Simulation summary

* hcp Ru (10-12)[1-210] symmetrical tilt grain boundary containing Mn, occupying Ru lattice sites, 5.84 solutes per nm²: r2SCAN (remark: the functionals differ on the solute's moment) magnetic moment of the Mn solute 2.88 μ_B
* manganese at the Σ3 (111) coherent twin boundary with a [1-10] tilt axis in fcc copper, occupying Cu lattice sites, 3.01 solutes per nm²: LDA (remark: the solute's site lies off the boundary plane) magnetic moment of the Mn solute 3.35 μ_B